Formula	Case	Functional	Remark	Result
Ru(0001) with 0.25 ML of O in hcp hollows, (2×2)	band of the antisymmetric Ru-C stretch of CH bonded to two C and Ru (the lower in wavenumber of 2 such; 3 modes per cell) at the reacting site after the step RuCp2 → C10H9Ru* + H* (RuCp2 dissociates at a C-H bond of a ring), 1.0 nm² cell	r2SCAN+rVV10	such values missed their lab check in r2SCAN+rVV10; the product may have lower forms	ω<sub>harm</sub> (lowest mode of the band) 375 cm^-1; harmonic wave number of the uppermost mode in the band 410 cm^-1
reaction Ni(EtCp)2* → Ni(EtCp)* + (EtCp)* on Ni/Si-terminated NiSi(111) precovered with 2.6 Si per nm²	1.54 nm² cell	RPBE//rev-vdW-DF2	DFT didn't follow the whole path; the clean surface's value is doubtful	transition-state destabilisation relative to the clean surface, both energies referenced to the gas (positive = less stable) 0.54 eV